{"formula": "Mg3SiGe2N6", "sg": "P31m", "case": "ordering with P31m symmetry, 33% of pairs unlike", "xc": "PBE+D3(BJ)", "calculated band gap Eg [eV]": 0.5}
{"formula": "TiSn3O8", "sg": "Pmmm", "case": "fixed HfSn3O8 cell", "xc": "LDA", "calculated band gap Eg [eV]": 0.7}
{"formula": "AgCu3Co2Sn2", "sg": "Amm2", "xc": "PBE", "calculated band gap Eg [eV]": 0.0}
{"formula": "SiGe3", "sg": "Cmcm", "xc": "HSE06", "calculated band gap Eg [eV]": 0.8}